{"formula": "tetragonal perovskite lead titanium oxide", "case": "+1.6% axial strain along [001] at fixed cross-section", "xc": "DFT (PBE)", "lowest optical phonon at the zone centre (negative if imaginary) [cm⁻¹]": 92.95, "mean electronic relative permittivity": 6.040, "long-wavelength refractive index (mean over directions)": 2.458, "birefringence (extraordinary less ordinary index)": -0.055, "measured": "unstrained PbTiO3 (P4mm): electronic permittivity 6.25, refractive index 2.668 (ceramic, at 633 nm)"}
{"formula": "rhombohedral Tl2CdSe2O6", "sg": "R-3m", "xc": "MACE-MPA-0 (machine-learned potential)", "lowest optical phonon at the zone centre (negative if imaginary) [cm⁻¹]": -49.44}
{"formula": "CuAu-type InGaAs2", "case": "-0.8% biaxial strain parallel to (001)", "xc": "DFT (r2SCAN)", "lowest optical phonon at the zone centre (negative if imaginary) [cm⁻¹]": 65.84}
{"formula": "tetragonal C3Si", "sg": "P-4m2", "case": "+1% biaxial strain parallel to (001)", "xc": "DFT (PBEsol)", "lowest optical phonon at the zone centre (negative if imaginary) [cm⁻¹]": 469.0, "mean electronic relative permittivity": 7.185}
{"formula": "Ti3NbC4", "sg": "P-43m", "xc": "GFN1-xTB (tight binding)", "lowest optical phonon at the zone centre (negative if imaginary) [cm⁻¹]": 122.7}
{"formula": "TiCu", "sg": "P-6m2", "case": "-0.8% biaxial strain in the (0001) plane", "xc": "DFT (PBEsol)", "lowest optical phonon at the zone centre (negative if imaginary) [cm⁻¹]": 121.3}
{"formula": "phenacite-type germanium(IV) nitride", "case": "-3.6% biaxial strain parallel to (0001)", "xc": "DFT (r2SCAN)", "lowest optical phonon at the zone centre (negative if imaginary) [cm⁻¹]": 96.14, "mean electronic relative permittivity": 4.682}
{"formula": "rhombohedral TaNbP2", "sg": "R-3m", "xc": "PET-OMAD-S (machine-learned potential)", "lowest optical phonon at the zone centre (negative if imaginary) [cm⁻¹]": -180.0}
{"formula": "tetragonal FePt2Pd", "sg": "P4/mmm", "case": "in the FePt2Ni lattice", "xc": "PET-OMat-S (machine-learned potential)", "lowest optical phonon at the zone centre (negative if imaginary) [cm⁻¹]": 139.8}
{"formula": "RbO3Br", "sg": "R3m", "case": "on the lattice of CsO3Br", "xc": "DFT (r2SCAN)", "lowest optical phonon at the zone centre (negative if imaginary) [cm⁻¹]": 56.95}
{"formula": "tetragonal barium ditelluride", "sg": "I4/mcm", "case": "+2% biaxial strain parallel to (001)", "xc": "DFT (PBEsol)", "lowest optical phonon at the zone centre (negative if imaginary) [cm⁻¹]": -25.03}
{"formula": "hcp copper", "xc": "PET-OMat-S (machine-learned potential)", "lowest optical phonon at the zone centre (negative if imaginary) [cm⁻¹]": 101.7}
{"formula": "trigonal Ge7C", "sg": "P3m1", "xc": "DFT (LDA)", "lowest optical phonon at the zone centre (negative if imaginary) [cm⁻¹]": 50.48}
{"formula": "Li3TaO4", "sg": "I4/mmm", "xc": "SevenNet-0 (machine-learned potential)", "lowest optical phonon at the zone centre (negative if imaginary) [cm⁻¹]": -220.1}
{"formula": "monoclinic Bi4Sb2Te9", "sg": "C2/m", "xc": "PET-OMat-S+D3(BJ) (machine-learned potential)", "lowest optical phonon at the zone centre (negative if imaginary) [cm⁻¹]": 26.94}
{"formula": "HfW2TiO8", "sg": "P2/m", "xc": "MACE-MPA-0 (machine-learned potential)", "remark": "doubtful: it relaxed to a cell whose proportions differ from the given one's by over 8%", "lowest optical phonon at the zone centre (negative if imaginary) [cm⁻¹]": -209.3}